Compound, Space group, System, Functional, Remark, Result
monoclinic hafnium oxide, -, "Hf self-interstitial, net spin 1 μB at charge +3 and 0 μB at charge +2", DD-r2SCAN, the host also self-traps holes; such values missed their lab check, "vertical PL energy, valence band hole captured by the defect at q = +2 3.62 eV; optical ionization energy (vertical) for hole detrapping from charge +3 5.31 eV"
wurtzite gallium nitride, P63mc, "Co incorporated on the Ga sublattice, net spin 4 μB at charge 0 and 3 μB at charge -1", DFT (r2SCAN), such energies were too low in their lab check, "classical (Franck-Condon) emission energy for radiative electron capture at charge 0 0.69 eV; optical ionization energy (vertical) for electron detrapping from charge -1 1.53 eV; vertical PL energy, valence band hole captured by the defect at q = -1 0.84 eV; optical ionization energy (vertical) for hole detrapping from charge 0 1.68 eV"
4H-silicon carbide, -, "complex formed by H in an interstitial position and a C-on-Si antisite defect, on the quasi-cubic site of Si, net spin 1 μB at charge 0 and 0 μB at charge -1", HISS, such values missed their lab check, "classical (Franck-Condon) emission energy for radiative electron capture at charge 0 0.12 eV; optical ionization energy (vertical) for electron detrapping from charge -1 1.60 eV; vertical PL energy, valence band hole captured by the defect at q = -1 2.08 eV; optical ionization energy (vertical) for hole detrapping from charge 0 3.56 eV"
monoclinic zirconia, -, "Os incorporated on the Zr sublattice, net spin 3 μB at charge +1 and 2 μB at charge 0", DD-r2SCAN, the host also self-traps holes; such values missed their lab check, "vertical PL energy, valence band hole captured by the defect at q = 0 2.26 eV; optical ionization energy (vertical) for hole detrapping from charge +1 4.00 eV"
quartz (silica), P3221, "Au incorporated on the Si sublattice, net spin 2 μB at charge +1 and 1 μB at charge 0", HISS, such values missed their lab check, "classical (Franck-Condon) emission energy for radiative electron capture at charge +1 6.58 eV; optical ionization energy (vertical) for electron detrapping from charge 0 8.80 eV; vertical PL energy, valence band hole captured by the defect at q = 0 0.17 eV; optical ionization energy (vertical) for hole detrapping from charge +1 2.40 eV"
α-alumina, -, "Pd incorporated on the Al sublattice, net spin 0 μB at charge +1 and 1 μB at charge 0", HISS, such values missed their lab check, "classical (Franck-Condon) emission energy for radiative electron capture at charge +1 4.63 eV; optical ionization energy (vertical) for electron detrapping from charge 0 7.58 eV; vertical PL energy, valence band hole captured by the defect at q = 0 1.87 eV; optical ionization energy (vertical) for hole detrapping from charge +1 4.82 eV"
c-silicon, -, "substitutional Ag dopant, net spin 1 μB at charge 0 and 2 μB at charge -1", DD-r2SCAN, the spin is unsure; such values missed their lab check, "classical (Franck-Condon) emission energy for radiative electron capture at charge 0 0.37 eV; optical ionization energy (vertical) for electron detrapping from charge -1 0.56 eV; vertical PL energy, valence band hole captured by the defect at q = -1 0.58 eV; optical ionization energy (vertical) for hole detrapping from charge 0 0.78 eV"
β-silicon nitride, P63/m, "Fe incorporated on the Si sublattice, net spin 5 μB at charge -1 and 4 μB at charge -2", DD-r2SCAN, such values missed their lab check, "classical (Franck-Condon) emission energy for radiative electron capture at charge -1 1.98 eV; optical ionization energy (vertical) for electron detrapping from charge -2 3.26 eV; vertical PL energy, valence band hole captured by the defect at q = -2 3.69 eV; optical ionization energy (vertical) for hole detrapping from charge -1 4.97 eV"
wurtzite ZnO, P63mc, "interstitial N, net spin 1 μB at charge +2 and 2 μB at charge +1, in a metastable form at charge +2", hybrid DFT (HSE06), one charge is never the lowest (negative U); such energies were too low in their lab check, classical (Franck-Condon) emission energy for radiative electron capture at charge +2 1.10 eV; optical ionization energy (vertical) for hole detrapping from charge +2 1.45 eV
zircon-type hafnium silicate, -, "missing O atom, net spin 1 μB at charge +1 and 0 μB at charge 0", DD-r2SCAN, one charge is never the lowest (negative U); such values missed their lab check, "classical (Franck-Condon) emission energy for radiative electron capture at charge +1 3.14 eV; optical ionization energy (vertical) for electron detrapping from charge 0 6.16 eV; vertical PL energy, valence band hole captured by the defect at q = 0 2.42 eV; optical ionization energy (vertical) for hole detrapping from charge +1 5.44 eV"
zinc-blende Si0.5Ge0.5, -, "Pd incorporated on the Si sublattice, an ordered alloy, net spin 0 μB at charge 0 and 1 μB at charge -1", DFT (r2SCAN), the same atoms are lower as another defect; the spin is unsure; such energies were too low in their lab check, "classical (Franck-Condon) emission energy for radiative electron capture at charge 0 0.13 eV; optical ionization energy (vertical) for electron detrapping from charge -1 0.35 eV; vertical PL energy, valence band hole captured by the defect at q = -1 0.42 eV; optical ionization energy (vertical) for hole detrapping from charge 0 0.64 eV"
monoclinic IGZO, P2/m, "complex formed by a missing O atom and N incorporated on the O sublattice, with its cations ordered, on the O site with 2 Ga + 2 Zn neighbours at a mean 1.99 Å and the O site with 2 Ga + 2 Zn neighbours at a mean 1.99 Å, net spin 1 μB at charge +2 and 0 μB at charge +1, in a metastable form at charge +2", hybrid DFT (HSE06), the pair isn't bound at some charges; such energies were too low in their lab check, classical (Franck-Condon) emission energy for radiative electron capture at charge +2 1.45 eV; optical ionization energy (vertical) for hole detrapping from charge +2 1.57 eV
periclase (magnesium oxide), -, "P incorporated on the O sublattice, net spin 2 μB at charge +1 and 1 μB at charge 0", DD-r2SCAN, such values missed their lab check, "classical (Franck-Condon) emission energy for radiative electron capture at charge +1 4.29 eV; optical ionization energy (vertical) for electron detrapping from charge 0 6.56 eV; vertical PL energy, valence band hole captured by the defect at q = 0 2.07 eV; optical ionization energy (vertical) for hole detrapping from charge +1 4.34 eV"
beta-Ga2O3, C2/m, "Mn on Ga's site, on the Ga site with 6 O neighbours at a mean 2.00 Å, net spin 4 μB at charge 0 and 5 μB at charge -1", HISS, the host also self-traps holes; such values missed their lab check, "vertical PL energy, valence band hole captured by the defect at q = -1 2.22 eV; optical ionization energy (vertical) for hole detrapping from charge 0 5.38 eV"
zinc-blende gallium arsenide, -, "missing Ga atom, net spin 2 μB at charge -1 and 1 μB at charge -2", DD-r2SCAN, such values missed their lab check, classical (Franck-Condon) emission energy for radiative electron capture at charge -1 0.65 eV; optical ionization energy (vertical) for hole detrapping from charge -1 0.69 eV